DFT results

| crystal | symmetry | case | functional | remark | result |
|---|---|---|---|---|---|
| α-quartz SiO$_{2}$ | P3$_{2}$21 | zirconium–sulfur complex ($\mathrm{Zr_{Si}}$–$\mathrm{S_{O}}$), N↑ − N↓ equivalent to 0 μB at q = +2 and 1 μB at q = +1, higher-lying local minimum at q = +2 | DD-r²SCAN | it has rearranged away from the named sites; a lower electronic state was found; one vibration describes it poorly; such values missed their lab check | dimensionless Huang–Rhys coupling constant S for the defect relaxing in charge state +2 from its charge +1 geometry 57; effective vibrational energy ħΩ of the charge +2 state along the +2/+1 configuration coordinate 41 meV; dimensionless Huang–Rhys coupling constant S for the defect relaxing in charge state +1 from its charge +2 geometry 180; effective vibrational energy ħΩ of the charge +1 state along the +2/+1 configuration coordinate 21 meV; photoluminescence linewidth at 0 K for recombination of a conduction-band electron with the defect in charge state +2 0.79 eV |
| reaction of Ta(OH)$_{3}$I$_{2}$ with H$_{2}$O to form Ta(OH)$_{4}$I and HI in the gas phase | - | - | transition-state theory with Eckart tunneling on PW6B95-D3(BJ)//ωB97X-D3(BJ) | the same calculation in ωB97M-V missed its lab check on rates; overstated, as the saddle lies below the reactants | log10 of the high-pressure-limit rate constant (cm³ molecule⁻¹ s⁻¹) at 100 °C -12.7; log10 of the high-pressure-limit rate constant (cm³ molecule⁻¹ s⁻¹) at 200 °C -13.0; log10 of the high-pressure-limit rate constant (cm³ molecule⁻¹ s⁻¹) at 300 °C -13.2; log10 of the high-pressure-limit rate constant (cm³ molecule⁻¹ s⁻¹) at 400 °C -13.3 |
| aqueous conversion of [Au(C3H2O4)2]⁻ (square planar, singlet, ligand bound by 4 carboxyl O) to [Au(C3H2O4)(C3H3O4)(OH)]⁻ (square planar, singlet, ligand bound by 3 carboxyl O, protonated at carboxyl O) | - | balanced by liquid water; ligand, in any protonation state: malonate | PBE0-D3(BJ)/SMD//B3LYP-D4 with no outer waters | not checked against measurements | ΔG°(25 °C) 8.9 kJ mol⁻¹ |
| BN | F$\bar{4}$3m | hydrogen–silicon complex ($\mathrm{H_{i}}$–$\mathrm{Si_{B}}$), charge +1, spin 1/2, about C3v symmetry, nucleus: N with 3 B at 1.57 Å and 1 Si at 1.70 Å, 3.32 Å from the atom with the most spin | r²SCAN on HSE06 geometries | this charge is never the stable one | ¹⁴N NQCC -0.67 MHz; spin density integrated over the atom's Voronoi cell 0.005 electrons |
| amorphous Si$_{3}$N$_{4}$ substrate covered with NH$_{2}$ at 4.3 per nm² and NH at 4.3 per nm² | - | etch step (*N)SiF3 + HF(g) → *NH + SiF4(g) (HF breaking the last Si-N back bond, with a neighbouring group of the surface as the proton's relay; once the site has reacted with 2 HF; the site also has a dative bond to *NH2), scission of the 1.73 Å bond at five-coordinate Si, initially bound to F (1.61, 1.61, 1.63 Å) and N (1.73, 2.15 Å), 1.16 nm² cell | rev-vdW-DF2//r²SCAN+rVV10 | not checked against measurements; one patch of a glass that a learned potential made; one site of one small amorphous model; the surface is metastable, as it has a lower form | adsorption energy E$_{ads}$ before reaction (negative = exothermic) -0.85 eV |
| AlN (wurtzite), Y content 16.7% of all cation sites, Y in alternate (0001) layers only | - | stress-free Al$_{40}$Y$_{8}$N$_{48}$ supercell, coherent polarization reversal via the layered hexagonal structure | r²SCAN+rVV10 | - | switched charge density along c divided by two (P$_{s}$) 121.6 μC cm⁻²; average displacement of the anions with respect to the cations 1.177 angstrom; anion effective charge Z$_{eff}$ averaged over its displacement -2.96 e |
| rutile SnO$_{2}$ | P4$_{2}$/mnm | zinc–tantalum complex ($\mathrm{Zn_{Sn}}$–$\mathrm{Ta_{Sn}}$), charge +1, spin 1, about C1 symmetry, nucleus: Sn with 6 O at 2.02 to 2.21 Å, 3.69 Å from the atom with the most spin | r²SCAN on HSE06 geometries | the isotropic part lacks core polarization | a$_{iso}$(¹¹⁹Sn) 65.4 MHz; ¹¹⁹Sn dipolar hyperfine coupling T (A∥ = a$_{iso}$ + 2T) 3.08 MHz |
| aqueous-phase reaction of H$_{3}$PO$_{4}$, aided by H$_{3}$O⁺, with the silicon nitride model compound Si(NHSiH$_{3}$)$_{3}$-NH$_{2}$ to break the Si–N bond | - | 3 extra explicit H2O, [preassociated etchant] = 1 M, associative mechanism | r²SCAN-D4/SMD//B3LYP-D4 | this method missed its lab check | G$_{rel}$ of the reactant complex (RC) at 25 °C, with the infinitely separated reactants set to zero -11.9 kJ mol⁻¹; activation free energy from the separated reactants to the first transition state (Si–O bond formation) at 25 °C -2.5 kJ mol⁻¹; Gibbs free energy of the first intermediate (adduct) relative to the separated reactants at 25 °C -20.1 kJ mol⁻¹; relative free energy of the second transition structure (H transfer) at 25 °C, with the sum of the isolated reactants set to zero -25.3 kJ mol⁻¹; Gibbs free energy of the second intermediate (adduct) relative to the separated reactants at 25 °C -43.2 kJ mol⁻¹; ΔG(separated reactants → Si-N cleavage TS3) at 25 °C -25.9 kJ mol⁻¹ |
| amorphous InGaZnO_x (In/Ga/Zn molar ratio 2/3/1) | - | O atom (neighbours In at 2.08 Å (which has 5 O), Ga at 2.11 Å (5 O), In at 2.14 Å (5 O), Zn at 2.14 Å (4 O); 2.79 Å from the defect) at an O vacancy (charge +2; the missing O was bonded to 1 In, 1 Ga and 1 Zn; nearest metals Zn at 2.3 Å, In at 2.4 Å, Ga at 2.6 Å, In at 3.0 Å and In at 3.2 Å) | HSE06 on r²SCAN geometries | such values missed their lab check; a learned potential made the glass; includes a lasting rearrangement of the glass | C_Q (e²qQ/h) of ¹⁷O 2.24 MHz; quadrupolar asymmetry 0.79 |
| the reaction [CH3][N]1[Si]2[N]([CH3])[C]12[CH3]* → cyclo[C(CH3)N(CH3)SiN(CH3)]* on Ru(10-11) | - | - | harmonic transition-state theory on RPBE//rev-vdW-DF2 | further bonds break past the saddle | base-10 logarithm of the reverse reaction rate constant in s⁻¹ at 300 °C 11.8 |
| amorphous Ga-Zn-O with Ga:Zn = 1:5 | - | O atom (bonded to 4 Zn; 2.75 Å from the defect) at an O vacancy (charge +2; the missing O was bonded to 1 Ga and 3 Zn; nearest metals Zn at 1.8 Å, Zn at 2.1 Å, Zn at 2.3 Å, Ga at 2.5 Å and Zn at 3.2 Å) | DFT-r2SCAN | such values missed their lab check; a learned potential made the glass | C_Q (e²qQ/h) of ¹⁷O 1.71 MHz; quadrupolar asymmetry 0.87 |
| wurtzite GaN | P63mc | F on N's site next to Mg on Ga's site, in its lowest form at each charge | DFT-HSE06 | a charge isn't stable at this strain; not checked against measurements | strain-induced shift in formation energy under +2% in-plane biaxial strain on (001), q = -1, E$_{F}$ = E$_{VBM}$ -294 meV |
| amorphous InGaZnO_x (In/Ga/Zn molar ratio 5/1/6) | - | Zn atom (bonded to 4 O; 2.35 Å from the defect) at interstitial H (charge -1; as H on metal; nearest metals Zn at 1.6 Å, In at 2.0 Å, Zn at 2.4 Å, Zn at 2.6 Å and Zn at 3.2 Å) | DFT-r2SCAN | not checked against measurements; a learned potential made the glass; usually not the lowest form at this charge; includes a lasting rearrangement of the glass; without the cell's charged background, about 0.2 eV higher per unit of positive charge; with the core hole its sign may differ | initial-state Zn 1s core-level shift (CLS) from the mean Zn binding energy in the defect-free film -0.30 eV; initial-state Zn 1s core-level binding energy shift relative to the same atom in the defect-free structure -0.24 eV |
| SiC | P6$_{3}$mc | substitutional S on the C site at the C-core 90° Shockley partial in the basal plane, 4H polytype, Burgers vector 1/3⟨1-100⟩, line along ⟨11-20⟩, glide plane (0001), core structure: glide set, with the single-period reconstruction, one defect per 12.3 Å of line | HSE06 on r²SCAN geometries | not checked against measurements | thermodynamically stable defect charge state at the core, midgap Fermi level 1 e; thermodynamically stable defect charge state in bulk, midgap Fermi level 2 e; charge transition level ε(+2/+1) at the dislocation core, relative to the bulk VBM 0.95 eV; charge transition level ε(+1/0) at the dislocation core, relative to the bulk VBM 1.86 eV; charge transition level ε(+2/+1) in the bulk, relative to the VBM 2.59 eV; charge transition level ε(+1/0) in the bulk, relative to the VBM 2.80 eV |
| RuCl4* scission to RuCl3* + Cl* on Al-terminated RuAl (100) precovered by 5.6 Cl nm⁻² | - | supercell area of 1.07 nm² | RPBE//rev-vdW-DF2 | the barrier may be too high, as the path starts above the reactants' lowest state; the layer rearranges into a higher form than its reference, and a lower one may exist; the search may have missed a lower arrangement of the layer | transition-state energy relative to the adsorbed reactant 0.58 eV; E$_{TS}$ − E(gas-phase reactant) -1.90 eV; transition-state destabilisation relative to the clean surface, both energies referenced to the gas (positive = less stable) 3.13 eV |
| diffusion of the pair of substitutional B and a vacancy on Si sites along the coincidence interface of Si-terminated NiSi2(111) with O-terminated α-quartz SiO2(0001) | - | matched at 7:4 surface cells, rotated by 19.1°, SiO2 strained by 2.4% and 2.4% | DFT-PBEsol | the same calculation in r2SCAN missed its lab check; an idealized interface | segregation energy relative to the same defect in bulk NiSi$_{2}$ (negative = favourable) -0.76 eV |
| unmodified silver (111) | - | ordered monolayer of the phosphonic acid C8H19O3P (R-PO(OH)2 → RPO3* + H2, R = octyl), packing density 3.97 molecules/nm², 2 per supercell | r²SCAN+rVV10 on rev-vdW-DF2 geometries | not checked against measurements | energy of reaction per attached molecule starting from the unfunctionalised substrate and the gas (negative if downhill) -0.62 eV; work function of the bare surface 4.55 eV |
| ordered In$_{0.25}$Al$_{0.75}$P | P$\bar{4}$3m | titanium at an interstitial site, ordered alloy | r²SCAN with HSE06 band edges | a lower state may be missing; less sure for a partly filled d or f shell; an unsure finite-size correction; the host's gap may be too narrow | (3+/2+) thermodynamic transition level above the valence band edge 0.53 eV; (3+/2+) thermodynamic transition level below the conduction band edge 1.87 eV |
| bare InP(110) | - | Cl atom (in Cl3Si; bonded to Si; Cl-Si 2.03 Å; one of 4 alike) of the adsorbed product of the step Si2Cl6 → SiCl3* + SiCl3* (SiCl3 = trichlorosilyl), coverage 0.68 per nm² | r²SCAN on r²SCAN+rVV10 geometries | the product may have lower forms | ground-state Bader charge of Cl -0.72 e; Bader charge of Cl with the core hole (hole charge included) 0.02 e; Bader electron gain ΔN of the adsorbate in response to core ionization (overestimates the transferred charge) 0.45; initial-state ΔBE(Cl 2p3/2) range across like atoms (max − min) 0.57 eV |
| IrAl | Pm$\bar{3}$m | vacancy-mediated ruthenium diffusion, substitutional on the Ir site, paired with V_Ir | DFT-r2SCAN | this method missed its lab check; the ideal crystal is unstable in this method; an upper bound | extrinsic diffusion activation energy (fixed vacancy concentration) 5.39 eV |
| the aqueous oxidation of the Ge-Ge bond of GeH(GeH3)2-GeH3 (a cluster model of germanium) by peracetic acid | - | 3 further explicit waters, etchant at 1 mol/L, one-step oxidation | PBE0-D3(BJ)/SMD//B3LYP-D4 | this method missed its lab check | ΔG$_{TS}$ relative to separated reactants, 2 Ge-O bond formations, Ge-Ge scission, O-O scission and H transfer, 25 °C 126.7 kJ mol⁻¹ |
| SiBr$_{2}$Cl* → SiBrCl* + Br* on the Mo/Si-terminated (110) surface of tetragonal MoSi$_{2}$ | - | - | optB88-vdW//rev-vdW-DF2 | the same calculation in rev-vdW-DF2 missed its lab check | transition-state energy relative to the adsorbed reactant 0.19 eV |
| AuAl2 | Fm-3m | Hf migration by the vacancy mechanism, on Al's site, paired with a vacancy of Al, rich limits set by the pure elements or spontaneous vacancies, ignoring other compounds | PBEsol on r²SCAN geometries | the same calculation in r2SCAN missed its lab check; diffusion in real samples may be far faster | Q with thermal equilibrium vacancies (Au-rich limit) 2.06 eV; Q with thermal equilibrium vacancies (Al-rich limit) 2.74 eV |
| Mo((CH3)3CN)2Cl2 adsorbed on Mo(110) precovered with 9.1 NH per nm² | - | in-plane cell area 1.75 nm² | RPBE//rev-vdW-DF2 | the same calculation in rev-vdW-DF2 missed its lab check on clean surfaces; the layer rearranges into a higher form than its reference, and a lower one may exist; an adsorbed state may be short-lived; it may split as it lands; the layer has a lower arrangement that the search missed | weakening of adsorption relative to the clean surface (positive if weaker) 2.82 eV |
| (111)-oriented silicon with its outermost atoms capped 1:1 by OH | - | Cl atom (bonded to Hf; one of 4 alike) of intact adsorbed HfCl4, θ = 0.87 nm⁻² | PBEsol ΔSCF on r²SCAN+rVV10 geometries | not checked against measurements; an idealized termination | Cl 2p3/2 binding energy minus that of Cl bonded to Hf in gaseous HfCl$_{4}$ -2.85 eV |
| third intermediate in the aqueous cleavage of the Si-O bond of Si(NH2)3-OSiH3 (a cluster model of silicon oxynitride) by H3PO4 with H3O⁺ | - | 3 further explicit waters, etchant at 1 mol/L, its parts already together, associative path; at this point: adduct | B3LYP-D4/C-PCM | - | length of the Si–O bond to the leaving group 1.714 angstrom |
| the second intermediate in the aqueous cleavage of the Ge-Ge bond of GeH2(OH)-GeH3 (a cluster model of germanium) by F⁻ with NH4⁺ | - | 3 further explicit waters, etchant at 1 mol/L, its parts already together, associative path; at this point: with the bond broken and a new group on the center | ωB97M-V/SMD//B3LYP-D4 | - | intrinsic atomic orbital (IAO) charge on the Ge center 1.24 e; IAO charge on the leaving Ge -0.37 e; Wiberg bond index of the newly formed Ge–F bond 0.56 |
| reaction [Pb(CH$_{2}$N$_{5}$)(H$_{2}$O)$_{4}$]⁺(aq) ⇌ [Pb(CH$_{2}$N$_{5}$)(OH)(H$_{2}$O)$_{3}$](aq) + H⁺(aq) | - | ligand, in any protonation state: 5-aminotetrazolate | PBE0-D3(BJ)/SMD//B3LYP-D4 with no outer waters and a literature proton hydration energy | the same calculation in ωB97M-V/SMD missed its lab check; the method's mean absolute error on like measurements is 4.1 log units | pKa (25 °C) 10.4 |
| Hf$_{0.25}$Zr$_{0.75}$O$_{2}$ (polar orthorhombic Pca2₁) doped with Mg on 6.25% of the cation sublattice and charge-balanced by vacancies on 3.12% of O sites | - | zero stress, single Zr$_{23}$Hf$_{7}$Mg$_{2}$O$_{62}$ SQS, lowest-energy unconstrained switching path found, 32 f.u. reversed | HSE06 on r²SCAN+rVV10 geometries | - | calculated bandgap (at the transition state) 5.5 eV |
| cubic In$_{2}$O$_{3}$ | - | zinc–silicon complex ($\mathrm{Zn_{In}}$–$\mathrm{Si_{In}}$), charge +1, spin 1/2, on the In site with 6 O at a mean 2.19 Å and the In site with 6 O at a mean 2.19 Å, about C1 symmetry, nucleus: In with 5 O at 2.09 to 2.19 Å, 4.31 Å from the atom with the most spin | DFT-HSE06 | a lower, rearranged state exists; the isotropic part lacks core polarization | smallest-magnitude principal component of the indium-115 hyperfine interaction -16.9 MHz; indium-115 hyperfine tensor eigenvalue with the second-largest absolute value -17.6 MHz; ¹¹⁵In HFC tensor principal value of greatest magnitude -18.1 MHz |
| interstitial hydrogen near the Si(001)/SiO$_{2}$ interface (model 2) | - | bonded to 2 Si (charge +1) or 1 Si (charge -1), 7.0 Å into Si from interface 2 | DFT-HSE06 | one site in one model; shallow levels aren't counted; its depth differs with its charge | energetically favored charge state with E$_{F}$ at the VBM of silicon 1 e; thermodynamically stable charge state for E$_{F}$ at the Si CBM -1 e |
| GaSb | - | missing antimony atom, total spin moment of 1 μB in the 0 charge state and 0 μB in the -1 charge state | DD-r²SCAN | one charge is never the lowest (negative U); the same atoms are lower as another defect; one vibration describes it poorly; such values missed their lab check | effective vibrational energy ħΩ of the charge 0 state along the 0/-1 configuration coordinate 7 meV; dimensionless Huang–Rhys coupling constant S for the defect relaxing in charge state -1 from its charge 0 geometry 47; effective vibrational energy ħΩ of the charge -1 state along the 0/-1 configuration coordinate 9 meV |